Calculated properties

DFT (r2SCAN) predicts that Cs2BaNpO5 [Immm] has a cell volume per atom of 20.7 Å3/atom.
r2SCAN+rVV10 shifted to the HSE06 gap gives Cu2RuO5 [P4mm] a direct optical absorption onset E_onset at 1 μm⁻¹ of 3.17 eV, a calculated absorption onset relative to the band gap of 0.00 eV, a direct optical absorption onset E_onset at 10 μm⁻¹ of 3.29 eV, an α_dir(589 nm) of 0.00 per μm and a limiting efficiency of a 0.5-micrometre-thick solar cell based on the direct absorption spectrum of 3.0 %.
DFT (r2SCAN) predicts that Tm2OsB6 [Pbam] has a bare conduction-electron plasma energy Ep of 1.73 eV, a smallest principal Drude plasma energy ħω_p of 1.29 eV, a first (lowest) plasmon energy of 20.96 eV, a percentage of solar radiation absorbed by an opaque slab of 57 %, a light transmittance τv of a 10 nm layer of 27 % and a hyperbolic window width of 0.00 eV.
DFT (r2SCAN) gives AgPdO2 [Pmmm] an incompressibility of 136 GPa.